Calculated properties

formula & symmetry & system & theory & remark & result \\
\hline
ThMn2Si2 & I4/mmm & spins 120° spiral & DFT (PBEsol) & - & net magnetization 0.00 μB per atom \\
La₂CoAg & R3m & - & DFT (r2SCAN) & - & relative energy E_rel (reference: P21/m structure) 90.58 meV per atom \\
rock-salt ScN & Fm-3m & +1% biaxial strain in the (001) plane, other dimensions held & DFT (r2SCAN) & - & elastic strain energy 3.313 meV per atom; average of the two in-plane principal stresses (tension taken as positive) 4.961 GPa \\
Mg₂CuGaSe₄ & Aem2 & - & AK13 & doubtful & harmonic average of the effective mass of holes over crystal directions 1.315 m₀ \\